{"compound": "InBAs2(11-20) surface", "space_group": "#160", "system": "t_film = 7.6 Å", "method": "DFT (LDA)", "calculated band gap [eV]": 0.48}